Calculated properties

formula	space group	system	functional	remark	result
an N vacancy with added F near the interface of SiO2 on the polar faces of GaN	-	3.9 Å into the GaN from interface 1, the Ga face, (0001), of GaN against SiO2	HISS	one site in one model; the same calculation in HSE06 missed its lab check	defect transition level (+2/0) above EV of GaN 2.97 eV
rearranged bare monoclinic ZrO2(001) after replacement of 8.4 O/nm² with 2 F each	-	surface area of 1.07 nm² per cell	rev-vdW-DF2//r2SCAN+rVV10	a rebuilt layer, which a real surface needn't reach	ΔE_vac vs. the unmodified surface (referenced to the potential deep in the slab) 1.29 eV
zinc-blende ZnSe	F-43m	N on Se's site, in its lowest form at each charge	DFT-HSE06	not checked against measurements	diagonal component of the isotropic elastic dipole tensor, P11 = P22 = P33 (charge state -1, EF at VBM, positive for lattice expansion) -11.6 eV
the reactant complex of the gas-phase abstraction Ir(Me-amd)(CO)2 + OH → Ir(CH3NC(CH3)NCH2)(CO)2 + H2O	-	doublet; Me-amd: N,N'-dimethylacetamidinate	PW6B95-D3(BJ)//ωB97X-D3(BJ)	not checked against measurements	relative enthalpy at 298 K (vs. separated reactants) -114.4 kJ mol⁻¹
phosphorus in place of an zirconium atom in amorphous Ni50Zr50	-	site average	RPBE on r2SCAN geometries	not checked against measurements; a learned potential made the glass; only 2 sites gave a value	substitution energy relative to bulk P and bulk Zr -0.97 eV
decomposition of *Ir(CH2CHCH2)(CO)3 to *Ir(CH2CHCH2)(CO)2 and *CO on NH-modified Ir(211) (NH coverage 7.7 nm⁻²)	-	in-plane cell area 1.82 nm²	harmonic transition-state theory on r2SCAN+rVV10//rev-vdW-DF2	the same calculation in rev-vdW-DF2 missed its lab check on clean surfaces' barriers; an adsorbed state may be short-lived; it may split as it lands; may be too fast, as any rise to the separated fragments isn't counted	log10 of the forward rate constant in s⁻¹ at 200 °C 12.7; log10 of the forward rate constant in s⁻¹ at 300 °C 12.7; log10 of the forward rate constant in s⁻¹ at 400 °C 12.7
substitutional point defect Zr_B in an unsupported h-BN monolayer	-	-	r2SCAN+rVV10	-	stable charge state at midgap Fermi level 0.00 e
a-InGaZnO (In:Ga:Zn = 2:1:3)	-	nearest metal to an H on metal at an O vacancy holding one H (charge +1)	r2SCAN ΔSCF	not checked against measurements; a learned potential made the glass; without the cell's charged background, about 0.2 eV higher per unit of positive charge; some sites include a lasting rearrangement of the glass	In 3d XPS binding-energy shift from the element's average in the defect-free film (mean over 7 In-occupied sites) 0.18 eV; minimum In 3d core-level shift (CLS) across 7 In sites, referenced to the mean In binding energy in the defect-free film -0.24 eV; highest In 3d core-level shift among 7 In sites, relative to the mean In 3d binding energy of the defect-free film 0.55 eV; chemical shift of the In 3d binding energy with respect to its average in the defect-free film, averaged over the 4 In atoms bound to 4 O and 1 H 0.29 eV; chemical shift of the In 3d binding energy with respect to its average in the defect-free film, averaged over the 3 In atoms bound to 5 O and 1 H 0.04 eV; Zn 2p XPS binding-energy shift from the element's average in the defect-free film (mean over 10 Zn-occupied sites) 0.32 eV
InGaZnO4 (space group R3m) doped with 1.4×10²¹ cm⁻³ Y on 11.1% of the Zn sites	-	layered Ga/Zn ordering, periodically repeated neutral impurities, r2SCAN lattice of the pure host crystal, spin-orbit coupling not included	HSE06 on r2SCAN geometries	not checked against measurements	ratio of doped to pristine band group velocity at the Fermi level, with supercell folding corrected for 1.02; fraction of spectral weight remaining in the unfolded band at the Fermi surface (FS) 97 %; yttrium admixture in the band at the Fermi energy 1.1 %; replaced-atom character of the undoped band at the Fermi surface 0.9 %
single Re adatom on the Fe(100) surface	-	-	transition-state theory on r2SCAN+rVV10 with RPBE's prefactor	this method missed its lab check on barriers	site-to-site jump frequency per path along the easiest direction at 25 °C 1.5e-05 s⁻¹; site-to-site jump frequency per path along the easiest direction at 100 °C 0.041 s⁻¹; site-to-site jump frequency per path along the easiest direction at 250 °C 320 s⁻¹; site-to-site jump frequency per path along the easiest direction at 400 °C 47000 s⁻¹
β-Ga2O3	C2/m	Al on Ga's site next to Ca on Ga's site, charge +1, spin 1, on the Ga site with 6 O at a mean 2.00 Å and the Ga site with 6 O at a mean 2.00 Å, about C1 symmetry, nucleus: O with 2 Ga at 1.87 to 1.88 Å and 1 Al at 1.90 Å, 5.41 Å from the atom with the most spin	DFT-HSE06	-	smallest-magnitude principal value of the ¹⁷O hyperfine tensor -1.22 MHz; ¹⁷O principal hyperfine coupling constant (middle by magnitude) -1.36 MHz; ¹⁷O principal hyperfine coupling constant (largest in magnitude) -22.5 MHz; core correction A1c to the ¹⁷O Fermi-contact hyperfine coupling 5.84 MHz
clean Mo(110)	-	band of the bend of CH bonded to two C and two Mo (mixed with the bend of CH bonded to two C and Mo; C-C stretch of CH bonded to two C and Mo; the 4th highest in wavenumber of 7 such; 2 modes per cell) at the reacting site after the step RuCp2 → Ru(C5H5)* + C5H5*, in-plane cell area of 1.1 nm²	DFT-PBEsol	not checked against measurements; the product may have lower forms	surface-normal component of the infrared intensity per cell 0.9 km/mol
wurtzite GaN	P63mc	Fe on Ga's site next to a vacancy of N, in its lowest form at each charge	DD-r2SCAN	not checked against measurements	lowest of the three principal elastic dipole components, charge +1, Fermi level pinned to the VBM (positive = lattice dilation) -3.1 eV; elastic dipole tensor, middle principal component, q = +1, EF at VBM, positive if the defect expands the lattice 0.1 eV; largest principal value of the elastic dipole tensor in charge state +1 with the Fermi level at the VBM (positive for lattice expansion) 0.9 eV
Li atom dissolved interstitially in amorphous Ru80P20	-	largest-void insertion with ionic relaxation, mean of the per-site values	PBEsol on r2SCAN geometries	the same calculation in r2SCAN missed its lab check; a learned potential made the glass; single hops understate the barrier to diffusion	minimum single-hop barrier 1.35 eV
(110) superlattice composed of the perovskites SrTiO3 and SrHfO3	-	stress-free P21 phase, 1 cation planes alternating with 3, pseudocubic frame with a ≤ b	DFT (LDA)	not checked against measurements; the cell is polar, so this may be a frozen ferroelectric's response; omits the quantum motion that keeps real SrTiO3 non-polar	polarization P from ionic displacements and formal charges 6.9 μC cm⁻²
a-InGaZnO (In:Ga:Zn = 10:1:1)	-	In atom (bonded to 5 O; 2.55 Å from the defect) (the lower in coupling of 2 such) at interstitial H (charge +1; as a hydroxyl; nearest metals In at 2.5 Å, In at 2.6 Å, In at 2.6 Å, In at 2.7 Å and In at 3.2 Å)	DFT-r2SCAN	such values missed their lab check, which had only other elements; a learned potential made the glass	¹¹⁵In quadrupolar coupling constant C_Q -279 MHz; η (EFG) 0.40
Co(tmeda)Cl2/SiCl4/H2 thermal ALD process for CoSi2 on Co/Si-terminated CoSi2(110)	-	doses: 10 Pa for 2 s then 100 Pa for 10 s then 100 Pa for 10 s, with 5 s purges, tmeda: tetramethylethylenediamine	a mean-field microkinetic model on r2SCAN+rVV10//rev-vdW-DF2 (worse than guessing on published processes)	this model missed its lab check; growth from the precursor alone may be false; the model has no sink for the precursor's carbon, so any that stays limits growth; no growth of CoSi2, with solid Si3N4 favoured; that may be false, as this functional puts deposition too far uphill	net Co loading per cycle at T = 200 °C 0.054 atoms/nm²; net Si loading per cycle at T = 200 °C 0.054 atoms/nm²
silicon carbide	P63mc, No. 186	P substituting for C at the Si-core basal-plane 90° Shockley partial, 4H polytype, Burgers vector 1/3⟨1-100⟩, line along ⟨11-20⟩, glide plane (0001), core structure: glide set, with the double-period reconstruction, one defect per 12.3 Å of line	dielectric-dependent r2SCAN hybrid on r2SCAN geometries	the same calculation in r2SCAN missed its lab check in Si	binding energy to the dislocation in charge state +1 (positive = attractive) 1.69 eV
AlH(CH3)2* → AlH(CH3)* + CH3* on CO-precovered (6.6 nm⁻²) Al/Co-terminated CoAl(110)	-	in-plane cell area 0.91 nm²	RPBE//rev-vdW-DF2	the layer rearranges into a higher form than its reference, and a lower one may exist	forward activation barrier from the adsorbed reactant 0.77 eV; reverse activation energy relative to the separately adsorbed products 0.97 eV; transition-state energy referenced to the vapour-phase reactant 0.11 eV
surface obtained from bare rutile SnO2(110) by removing 7.0 O per nm² and incorporating 2 F for every O lost	-	surface area of 1.29 nm² per cell	rev-vdW-DF2//r2SCAN+rVV10	a rebuilt layer, which a real surface needn't reach; sensitive to the slab's thickness	ΔE_vac vs. the unmodified surface (referenced to the potential deep in the slab) 2.02 eV
diamond-cubic germanium	Fd-3m, No. 227	substitutional As paired with substitutional Bi (As(Ge)–Bi(Ge)), at the measured lattice, charge 0, atom: Bi with 3 Ge at 2.71 Å and 1 As at 3.30 Å, part of the defect	DFT-r2SCAN	-	Bi Bader charge q (ground state) 0.18 e
gaseous GeH2(tBu)	-	name: (tert-butyl)dihydridogermanium	binary-encounter-Bethe (BEB) theory on Hartree-Fock orbitals with an ωB97M-V threshold	this method missed its lab check	total electron ionization (EI) cross-section maximum 15.0 Å²
hexagonal lanthanum oxide	P-3m1, No. 164	Al dopant on a La site paired with a Ge dopant on a La site (Al(La)–Ge(La)), charge 0, spin 1/2, about C1 symmetry, nucleus: O with 1 Ge at 1.83 Å, 1 Al at 1.86 Å and 2 La at 2.63 to 2.64 Å, 1.83 Å from the atom with the most spin	DFT-HSE06	this charge is never the stable one	site-projected net spin of p character (PAW sphere) 0.062 electrons
reaction HfCpN* → Hf(Cp)* + N* on Hf/N-terminated HfN(100)	-	-	harmonic transition-state theory on optB88-vdW//rev-vdW-DF2	the same calculation in rev-vdW-DF2 missed its lab check on barriers	log10 of the forward rate constant in s⁻¹ at 200 °C -16.1; log10 of the forward rate constant in s⁻¹ at 300 °C -11.1; log10 of the forward rate constant in s⁻¹ at 400 °C -7.5; base-10 logarithm of the per-site reverse rate constant in s⁻¹ at 300 °C and unit coverages 10.5